First-principles data

With HSE, we obtain for the (001) surface plane of ZrTa5Ru6 (space group No. 10) (13.6 Å thick film) a DOS near E_F (about ±0.2 eV) of 0.482 states/eV per atom. Calculations on Y2PdGa7 (space group P4mm) with GGA-PBEsol yield an a-axis lattice constant of 4.146 angstrom and a lattice parameter c of 10.74 angstrom.